First-principles data

CsNa2Fe3(P2O7)2Cl in C2/c
functional: r2SCAN+U shifted to the HSE06 gap
refractive index at 589 nm (along c): 1.68
refractive index at 589 nm (perpendicular to the bc plane): 1.70
refractive index at 589 nm (along b): 1.71

CaPtSn in Pnma
functional: r2SCAN
formation energy: -1.00 eV/atom

Pb2Pm2O7 in Fd-3m
functional: r2SCAN
electron density of states mass: 0.32 m_e
effective density of conduction states at 300 K: 4.6e+18 per cm³
distance to the next conduction band: 2.19 eV
hole mass: 2.3 m_e
hole density of states mass: 5.3 m_e
effective density of valence states at 300 K: 3.1e+20 per cm³

Cs2PaCl6 in P-3m1
functional: r2SCAN+rVV10
energy above hull: 0.0 meV/atom
cohesive energy: 4.24 eV/atom
density: 4.08 g/cm³
formation energy with spin-orbit coupling: -2.433 eV/atom

Cr2Ni9Al in P4/mmm
functional: r2SCAN
magnetisation: 0.31 T
spin polarisation at Fermi level: 89 %

TlNbOCl4 in C2
functional: r2SCAN+rVV10 shifted to the HSE06 gap
onset of direct absorption at 1 per μm: 2.98 eV
calculated onset above band gap: 0.36 eV
onset of direct absorption at 10 per μm: 3.20 eV
direct absorption at 589 nm: 0.00 per μm
efficiency of an ideal solar cell 0.5 μm thick by direct absorption: 4.1 %

NaBi(IO3)4 in Cc
functional: r2SCAN+rVV10
electrons per atom (filled shells, O 2p): 4.9
band centre from the valence band top (filled shells, O 2p): -2.47 eV

Y3Ni2CuAl3 in P-62m
functional: r2SCAN
bulk modulus: 96 GPa

SbHCl6 in P-1
functional: r2SCAN+rVV10
distance to the next valence band: 0.17 eV

Pt3BiSbSe2 in C2/m
functional: r2SCAN
plasma frequency: 3.42 eV
rms Fermi velocity: 5.99 ×10⁵ m/s
resistivity times mean free path: 26.8 ×10⁻¹⁶ Ω m²
lowest plasma frequency: 2.46 eV
highest plasma frequency: 3.92 eV
resistivity times mean free path along best axis: 20.6 ×10⁻¹⁶ Ω m²

RbPu2Br5 in I4/mcm
functional: r2SCAN+rVV10
sizes of spin moments (with spin-orbit coupling, Pu): 5.31 μB
net spin moment (with spin-orbit coupling): 11.73 μB per formula unit

Fr2PtCl6 in Fm-3m
functional: r2SCAN+rVV10
electron effective mass: 0.98 m_e